We ran r2SCAN+U on CrVCl4 (space group C2/c) and found that its effective mass of holes at 3° to the ab-plane normal is 3.3 mₑ, its hole effective mass along b is 4.2 mₑ and its valence-band hole effective mass at an angle of 3° to a is 43 mₑ. When AlSr₂SbTe₅ (space group Cmc2₁, No. 36) is calculated with r2SCAN+rVV10, the hole effective mass along a is 0.29 mₑ, the hole effective mass along the c axis is 0.39 mₑ and the hole effective mass along b is 1.1 mₑ. We ran DFT (r2SCAN) on KCu(HSeO3)2Br (space group P2/c) and found that its hole effective mass along b is 0.63 mₑ. When AuBF₅ (space group P4/n, No. 85) is calculated with DFT (r2SCAN), the ab-plane hole mass is 38 mₑ and the hole effective mass along the c axis is 0.26 mₑ.